Simulation summary

PBEsol+DMFT run on FeAl in No. 221, +1.6% biaxial strain in the (111) plane, other dimensions held finished: largest screened d-shell local moment in the paramagnetic phase = 0.636 μB, maximum instantaneous local moment of a d shell = 1.756 μB, QP mass enhancement = 1.765
PBEsol run on AuPd₄ in No. 139 (remark: without LO-TO splitting) finished: highest-frequency Γ mode without LO–TO splitting = 216 cm^-1
r2SCAN run on BaCuZnAl in R3m finished: atomic volume = 24.0 Å^3/atom
PBEsol run on CoNi₄Al₅ in No. 156, at 4 GPa finished: density of states N(E) averaged over approximately EF ± 0.2 eV = 0.681 states/eV per atom, spin polarization near the Fermi level = -21.44 %, largest local spin magnetic moment μ_spin = 1.058 μB
PET-OMat-S (machine-learned potential) run on InMn₂Rh₃ in No. 123 finished: G_VRH = 70.66 GPa, VRH-averaged elastic modulus E = 183.9 GPa, elastic stiffness constant C11 = 224.9 GPa, elastic stiffness constant C12 = 112.3 GPa, elastic stiffness constant C13 = 123.7 GPa, elastic stiffness constant C33 = 217.4 GPa
MACE-MPA-0 (machine-learned potential) run on Ta₃B₂ in No. 127 finished: atomic volume = 12.7 Å^3/atom
vdW-DF2 run on alpha-KrF₂ finished: electron effective mass = 1.16 mₑ
vdW-DF run on SnHfBr₆ in No. 12 finished: calculated min. direct gap = 2.455 eV
N12-SX run on ZrPt₂S₂Se₄ in No. 164 finished: calculated band gap = 0.28 eV
HSE06@PBE run on ordered GaP₀.₂As₀.₈ in No. 44, +3% biaxial strain in the (001) plane finished: calculated min. direct gap = 0.978 eV; vs measured: GaP0.2As0.8 (alloy, F-43m): band gap 1.67 eV (polycrystal, 1e+17 carriers per cm³, 300 K, direct, electroreflectance)
PET-OMat-S (machine-learned potential) run on Bi₄SSeTe₄ in No. 160 (remark: doubtful: it includes the strain energy of another functional's geometry) finished: ΔEf = -0.26 eV per atom
PET-OMAD-S (machine-learned potential) run on ordered AlSb₀.₈As₀.₂ in No. 166 (remark: without LO-TO splitting) finished: highest-frequency Γ mode without LO–TO splitting = 267 cm^-1
LDA run on CaMn₂Sb₂ in No. 164, +3% biaxial strain in the (0001) plane (remark: not the ground state) finished: calculated band gap = 0.00 eV
PET-OMAD-S (machine-learned potential) run on BiAsS₃ in No. 160 (remark: doubtful: it includes the strain energy of another functional's geometry) finished: ΔEf = -0.21 eV per atom
LDA run on P₄SO₆ in No. 14, at 3 GPa finished: calculated min. direct gap = 2.790 eV
PBEsol run on InF₃ in No. 167 finished: calculated min. direct gap = 4.168 eV; vs measured: band gap 8.2 eV